DFT results

PBEsol ΔSCF on r2SCAN+rVV10 geometries predicts that a surface Ta atom (bonded to 4 N, and to P of the adsorbate; 0.7 Å below the adsorbate-free surface's top heavy atom; one of 2 alike) beside reacted PCl3 (split into P (on N and Ta) and 3 × Cl (on Ta)) on distorted cubic TaN(100) without adsorbates (adsorbed at an areal density of 0.65/nm²) (remark: its lab check passed, but had no case like this; the thin slab distorts; the surface is metastable, as it has a lower form; the slab is probably too thin, so it may be 0.4 eV off; other products may be lower) has a Ta 4f7/2 core-level shift with respect to the substrate line of -0.59 eV.